Calculated properties

| Compound | Symmetry | Theory | Mean atomic volume [Å³ per atom] |
|---|---|---|---|
| Ca3 Mg1 S8 Y3 | R-3m, #166 | r²SCAN | 23.0 |
| La2ZnPdO6 | P21/c | r²SCAN | 12.5 |
| Ir2 La3 Si2 | Cmcm, #63 | r²SCAN | 22.4 |
| Ca1 O4 Pu1 | R-3m, #166 | r²SCAN+U | 12.6 |